At the r²SCAN level, Ne in an interstitial position in Cu4Si (copper silicide) (I4/m) shows a partial atomic volume of a single added Ne atom of 26.4 Å3 and a net cell magnetic moment change ΔM for one added Ne atom of 0.00 Bohr magnetons.